Simulation summary

cubic perovskite strontium cobaltite; GGA-PBE; density of states within about 0.2 eV of the Fermi level 0.675 states/eV per atom; spin polarisation near the Fermi level -74.97 %; largest spin moment on one atom 1.786 μB [expt.: ordered moment 2.1 μB (cubic perovskite, polycrystal, for Co, electrochemical synthesis)]
rhombohedral In5Sn [No. 155]; TPSS; density of states within about 0.2 eV of the Fermi level 0.471 states/eV per atom
monoclinic PtPd3Ge2Si2 [No. 6], [010], [001] shear strain component = +2.25%; GGA-PBEsol; density of states within about 0.2 eV of the Fermi level 0.243 states/eV per atom; energy relative to the unstrained cell 1.823 meV/atom; shear stress 1.752 GPa
hexagonal Pt2Si3 [No. 194], biaxially strained by +0.8% in the (0001) plane; LAK; density of states within about 0.2 eV of the Fermi level 0.256 states/eV per atom